Simulation summary

Y₆As₅Se (C2/m, monoclinic)
functional: r2SCAN
ε′(633 nm): 10
imaginary part of the dielectric function at 633 nm: 6.9

anti-Th3P4-type Nd₄Sb₃
functional: r2SCAN+rVV10
Nd–Sb nearest-neighbor distance: 3.15 Å

weberite-type Ag2NiCrF7 (Imma)
functional: r2SCAN+U
saturation magnetization: 0.081 T

(NH4)2S2O5 (Pnma)
functional: r2SCAN+SOC
r2SCAN+SOC band gap: 4.00 eV

AuPtSb (C2/m, monoclinic)
functional: r2SCAN
mean Bader basin volume V_Bader of Pt: 19.6 Å³
mean Bader basin volume V_Bader of Au: 21.1 Å³
mean Bader basin volume V_Bader of Sb: 19.6 Å³

NiMnZr₄As₂ (Pm, monoclinic)
functional: r2SCAN
Ni–As nearest-neighbor distance: 2.42 Å
Mn–As nearest-neighbor distance: 2.48 Å
Zr–Ni nearest-neighbor distance: 2.70 Å
Zr–Mn nearest-neighbor distance: 2.75 Å

FeScSi (Pnma, orthorhombic)
functional: r2SCAN
log-log slope of magnetic moment versus volume: 1.28
inverse volume compressibility: 111 GPa

PtRhNiMn (Pmmm, orthorhombic)
functional: r2SCAN
log-log slope of magnetic moment versus volume: 0.81
inverse volume compressibility: 200 GPa

Ag₃Pd₄Mg (I4/mmm, tetragonal)
functional: r2SCAN
G: 38.6 GPa
elastic modulus: 105 GPa
Poisson's ratio σ: 0.37
density ρ: 10.1 g/cm^3
inverse volume compressibility: 130 GPa
universal anisotropy factor AU: 3.9

Ga₂Zn₂SrBa (P3̄m1, trigonal)
functional: r2SCAN
electronic density of states at the Fermi level N(EF): 0.48 per eV per atom

SnAg₃La₄ (I4/mmm, tetragonal), 119Sn Mössbauer resonance
functional: r2SCAN
δ(Sn) relative to CaSnO₃ or SnO₂: 1.94 mm/s
tin quadrupole splitting Δ: 0.16 mm/s
Sn-site Vzz: -1.95 ×10²¹ V/m²
(Vxx − Vyy)/Vzz at the Sn site: 0.00

RuWV₂ (P4/mmm, tetragonal)
functional: r2SCAN
ε2 at 3 eV excluding the intraband (Drude) term: 24
ε2 at 5 eV excluding the intraband (Drude) term: 14

Co3RhIr4 (Pmma)
functional: r2SCAN
volume per atom: 13.1 Å^3/atom

Pt₂ScY (P4/mmm, tetragonal)
functional: r2SCAN
volume-normalised absorption cross-section of a small spherical particle in water over 400–700 nm: 31 μm²/μm³
volume-normalised absorption cross-section of a small spherical particle in water over 700–1350 nm: 6.7 μm²/μm³

BaGe₂F₆ (C2/c, monoclinic)
functional: r2SCAN
absolute value of eQV_zz/h at the germanium nucleus: 91.0 MHz
maximum germanium nuclear quadrupole resonance (NQR) frequency: 15.1 MHz

Ag₅LiBr₂Cl₄ (Amm2, orthorhombic)
functional: r2SCAN+rVV10 shifted to the HSE06 gap
a-axis refractive index at 589 nm: 2.09
b-axis refractive index at 589 nm: 2.03
RI at 589 nm (along c): 2.05

ordered Hg₀.₇₅Cd₀.₂₅F₂ (Pm3̄m, cubic)
functional: r2SCAN
volume per atom: 13.9 Å^3/atom

IrCaCsCl₆ (P312, trigonal)
functional: r2SCAN+rVV10
volume per atom: 32.0 Å^3/atom

Ta₄TiB₆ (Cmmm, orthorhombic)
functional: r2SCAN
unscreened free-carrier plasma energy ħω_p: 4.33 eV
minimum principal-axis bare plasma energy ħω_p,min: 4.12 eV
lowest plasmon frequency: 23.52 eV
localized surface plasmon resonance quality factor −ε1/ε2 at 633 nm: 0.04
solar absorptance at zero transmittance: 43 %
daylight transmittance of a 10 nm film: 26 %

WCaSr₂N₄ (Pmn2₁, orthorhombic)
functional: r2SCAN
remark: elastically unstable
density ρ: 5.10 g/cm^3

VGa₂FeO₆ (C2/c, monoclinic)
functional: r2SCAN+U
C11: 263 GPa
C12: 116 GPa
C13: 118 GPa
C22: 253 GPa
C23: 128 GPa
C33: 307 GPa

ZnRhLa₄ (F4̄3m, cubic)
functional: r2SCAN
theoretical band-gap energy: 0.00 eV

Zn₂Cu₄La₃ (C2/m, monoclinic)
functional: r2SCAN
C11: 76.1 GPa
C12: 63.5 GPa
C13: 54.1 GPa
C22: 101 GPa
C23: 60.5 GPa
C33: 80.5 GPa

Cu2PdTe4 (Imma)
functional: r2SCAN
average Cu Bader charge: 0.22 e
average Pd Bader charge: -0.11 e
average Te Bader charge: -0.08 e

GdMgAg2 (Fm-3m)
functional: r2SCAN
ε2 at 3 eV excluding the intraband (Drude) term: 6.2
ε2 at 5 eV excluding the intraband (Drude) term: 7.1

TaO₂F₅ (Imm2, orthorhombic)
functional: r2SCAN+rVV10
Ta-site Vzz: 60.2 ×10²¹ V/m²
(Vxx − Vyy)/Vzz at the Ta site: 0.01
absolute value of eQV_zz/h at the tantalum nucleus: 4613 MHz
maximum tantalum nuclear quadrupole resonance (NQR) frequency: 988 MHz

Cs3La(AsO4)2 (P-3m1)
functional: r2SCAN
electron mass m* in the basal (ab) plane: 0.51 m_0
electron effective mass along c: 0.46 m_0

HgYNaCl₆ (P3̄1c, trigonal)
functional: r2SCAN+rVV10
Cl-site Vzz: -7.40 ×10²¹ V/m²
(Vxx − Vyy)/Vzz at the Cl site: 0.85
absolute value of eQV_zz/h at the chlorine nucleus: 14.6 MHz
maximum chlorine nuclear quadrupole resonance (NQR) frequency: 8.14 MHz

MoNbCrO₆ (C2/c, monoclinic)
functional: r2SCAN+U
K0: 224 GPa

Ca2BeSi2O7 (P-421m)
functional: r2SCAN shifted to the HSE06 gap
optical absorption edge at 1 μm⁻¹ (direct transitions only): 7.42 eV
theoretical onset energy in excess of the band gap Eg: 0.53 eV
optical absorption edge at 10 μm⁻¹ (direct transitions only): 8.12 eV
direct contribution to the absorption coefficient at 589 nm: 0.00 per μm
ideal solar cell efficiency for a 0.5 μm thick absorber with direct absorption only: 0.0 %

VCdSbO₆ (P3̄1c, trigonal)
functional: HSE06
theoretical band-gap energy: 2.92 eV

Pd₈Ge₂Sb (C2/m, monoclinic)
functional: r2SCAN
ωp: 4.68 eV
root-mean-square Fermi velocity: 5.68 ×10⁵ m/s
product of electrical resistivity ρ and carrier mean free path λ: 13.9 ×10⁻¹⁶ Ω m²
minimum plasma energy ħω_p: 3.82 eV
maximum plasma energy ħω_p: 5.07 eV
ρ × λ (best axis): 12.4 ×10⁻¹⁶ Ω m²